Computed values

| compound | symmetry | measured | theory | remark | result |
|---|---|---|---|---|---|
| MgZnS2 | Pna21 | - | HSE06 | - | computed smallest direct band-gap energy Eg,dir 3.97 eV; theoretical density 2.99 g/cc; decomposition energy (negative if stable) 14 meV atom⁻¹ |
| GaYF6 | R-3, no. 148 | - | r2SCAN+rVV10 | - | computed smallest direct band-gap energy Eg,dir 7.82 eV |
| SrTh2(CN2)2N2 | R-3m | - | HSE06 | - | computed smallest direct band-gap energy Eg,dir 3.16 eV; computed fundamental gap including spin–orbit effects 2.88 eV |
| YDy3N4 | P6_3/mmc, no. 194 | - | HSE06 | 4f levels left out | computed smallest direct band-gap energy Eg,dir 1.80 eV; computed fundamental gap including spin–orbit effects 1.52 eV |
| Ni6Mo2Sb2O17 | R32 | - | r2SCAN+U+rVV10 | - | computed smallest direct band-gap energy Eg,dir 3.04 eV; computed fundamental gap including spin–orbit effects 2.98 eV |
| V3In2Cl8 | P6_3mc, no. 186 | - | HSE06 | - | computed smallest direct band-gap energy Eg,dir 2.72 eV |
| Y2BaF8 | C2/m, no. 12 | - | HSE06 | - | computed smallest direct band-gap energy Eg,dir 9.62 eV |
| NiPr2BaO5 | P4/mbm, no. 127 | - | HSE06 | 4f levels left out | computed smallest direct band-gap energy Eg,dir 4.33 eV; computed fundamental gap including spin–orbit effects 4.12 eV |
| TiAlNdCaO6 | Pc, no. 7 | - | HSE06 | 4f levels left out | computed smallest direct band-gap energy Eg,dir 4.93 eV; computed fundamental gap including spin–orbit effects 4.90 eV |
| NiAs-type MgS | P63/mmc | MgS (NaCl type, Fm-3m): density 2.66 g/cm³ | HSE06 | - | computed smallest direct band-gap energy Eg,dir 4.69 eV; theoretical density 2.66 g/cc; decomposition energy (negative if stable) 28 meV atom⁻¹ |
| GaAs2O6 | P6_3, no. 173 | - | HSE06 | - | computed smallest direct band-gap energy Eg,dir 4.28 eV; computed fundamental gap including spin–orbit effects 4.21 eV |
| lithium niobite (NbLiO2) | - | - | HSE06 | - | computed smallest direct band-gap energy Eg,dir 2.53 eV; computed fundamental gap including spin–orbit effects 2.45 eV |
| SnGeSe2 | R3m | - | HSE06 | - | computed smallest direct band-gap energy Eg,dir 0.36 eV; computed fundamental gap including spin–orbit effects 0.28 eV |
| Al2BeO4 | Fd-3m, no. 227 | Al2BeO4 (chrysoberyl, Pnma): band gap 9.0 eV (single crystal) | HSE06 | - | computed smallest direct band-gap energy Eg,dir 8.65 eV |
| Nb2O5 | P4_12_12, no. 92 | Nb2O5 (orthorhombic, Pbam): band gap 3.5 eV | HSE06 | - | computed smallest direct band-gap energy Eg,dir 4.42 eV |
| HgBeS2 | I-42d | - | HSE06 | - | computed smallest direct band-gap energy Eg,dir 2.49 eV; computed fundamental gap including spin–orbit effects 2.49 eV |